Calculated properties

| formula | case | functional | remark | result |
|---|---|---|---|---|
| 4H-silicon carbide | silver incorporated on the silicon sublattice (AgSi), 4H polytype, charge -1, spin 1, on the hexagonal site of Si, about C3v symmetry, nucleus: C with 3 Si at 1.83 to 1.84 Å and 1 Ag at 2.14 Å, with the most spin, mean of 3 alike | PBEsol on HSE06 geometries | - | isotropic ¹³C hyperfine coupling constant 14.5 MHz; b(¹³C) (where A∥ = a + 2b) 14.2 MHz; Voronoi atomic spin population ρ 0.325 electrons |
| cubic diamond (carbon) | aluminum substitutional complexed with a nitrogen substitutional (AlC–NC), charge +1, spin 1/2, about Cs symmetry, nucleus: C with 4 C at 1.52 to 1.55 Å, 2.36 Å from the atom with the most spin, mean of 2 alike, the lower in isotropic coupling's size of 2 such | hybrid DFT (HSE06) | probably depends on the cell's size | isotropic ¹³C hyperfine coupling constant 7.08 MHz; b(¹³C) (where A∥ = a + 2b) 3.28 MHz; Voronoi atomic spin population ρ 0.022 electrons; local s-channel spin population (PAW-sphere projection) 0.002 electrons; local p-channel spin population (PAW-sphere projection) 0.017 electrons |